First-principles data

[PBEsol on HSE06 geometries] diamond cubic Si [Fd-3m], lattice vacancy adjacent to substitutional bismuth, q = 0, S = 1/2, approximate Cs symmetry (remark: the ground state is unsure; may be spin-contaminated): net spin on all the Bi atoms = 0.01 electrons, net spin on all the Si atoms = 0.99 electrons